formula, symmetry, system, method, remark, isotropic ¹⁷O hyperfine coupling a [MHz], axial ¹⁷O hyperfine coupling b (A∥ = a + 2b) [MHz], quadrupole coupling eQVzz/h of ¹⁷O [MHz], net spin on the atom (in its Voronoi cell) [electrons]
β-gallium oxide, C2/m, "Fe–Zn defect pair (Fe_Ga–Zn_Ga), charge +1, spin 3/2, on the Ga site with 4 O at a mean 1.84 Å and the Ga site with 6 O at a mean 2.00 Å, about C1 symmetry, nucleus: O with 1 Fe at 1.72 Å, 1 Zn at 2.07 Å and 1 Ga at 2.10 Å, 1.72 Å from the atom with the most spin", DD-PBE0 on HSE06 geometries, the ground state is unsure, -12.6, 13.8, -6.45, 0.216